crystal & case & theory & remark & mean interplanar spacing of cation planes 1 and 2 over both film surfaces, indexed from each surface inwards [Å] & mean interplanar spacing of cation planes 2 and 3 over both film surfaces, indexed from each surface inwards [Å] \\
\hline
free-standing 4-cation-layer film of hexagonal P-3m1 La$_{2}$O$_{3}$ with (0001) faces & 2×2, each face 1 × (O → 2 Cl) per 53 Å² cell, cell for indices 3.9 × 3.9 × 6.1 Å & r2SCAN+rVV10 & not checked against measurements; the film left that phase as it relaxed, and what it became depends on the search & 2.947 & 3.252 \\